Calculated properties

At the rev-vdW-DF2 level, the reaction cyclo[CH(Si)CHCHCHCH]* → (Cp)* + Si* on Ni-terminated δ-Ni2Si(100) (axes b < a < c) (remark: not checked against measurements; the surface itself rearranges) shows a surface reaction energy ΔE, each adsorbate in its own cell of 0.32 eV. At the r2SCAN ΔSCF level, an O atom (neighbours Ga at 1.89 Å (which has 3 O), Zn at 2.02 Å (4 O), Zn at 2.04 Å (4 O), In at 2.26 Å (6 O); 2.75 Å from the defect) at interstitial H (charge -1; as H on metal; nearest metals Ga at 1.6 Å, Ga at 2.5 Å, Zn at 2.8 Å, Zn at 2.9 Å and Zn at 3.4 Å) in amorphous InGaZnO_x (In/Ga/Zn molar ratio 1/3/2) (remark: not checked against measurements; a learned potential made the glass; usually not the lowest form at this charge; includes a lasting rearrangement of the glass; without the cell's charged background, about 0.2 eV higher per unit of positive charge) shows a ΔBE(O 1s) relative to the O mean in the defect-free film of -0.04 eV. At the transition-state theory on r2SCAN+rVV10 level, the reaction Ti(NMe2)4 → Ti(NMe2)3* + NMe2* (Ti(NMe2)4 = tetrakis(dimethylamido)titanium) at a full inhibitor layer of acetylacetone (enol) (bound by Hacac → C5H7O2* + ½ H2; 2.5 per nm²) on bare Ru(0001) (1.57 nm² cell, gas at 10 Pa) (remark: not checked against measurements; from a constrained structure, not a true saddle; the inhibitors move aside, over an unknown barrier; the product can fall back, so it assumes a further step that takes 1 s; with estimated vibrations) shows a log10 of the site-normalised net rate (s⁻¹) at 150 °C, parallel reactions not considered of -26.6, a log10 of the site-normalised net rate (s⁻¹) at 250 °C, parallel reactions not considered of -25.3 and a log10 of the site-normalised net rate (s⁻¹) at 350 °C, parallel reactions not considered of -24.5. According to RPBE + transition-state theory with a kT/h prefactor, an O vacancy near the interface of SiO2 on the polar faces of GaN (3.0 Å into the amorphous SiO2 from interface 1, the Ga face, (0001), of GaN against SiO2, total charge 0, reaction: Si-Si + H2 → Si-H + H-Si) (remark: one path at one site in one model; may include a change elsewhere in the stack; not checked against measurements) has a log10(kf/s⁻¹) with zero-point energy correction at 125 °C of -19.7, a log10(kf/s⁻¹) with zero-point energy correction at 400 °C of -6.1, a log10(k_rev/s⁻¹) with zero-point energy correction at 125 °C of -16.3 and a log10(k_rev/s⁻¹) with zero-point energy correction at 400 °C of -4.1.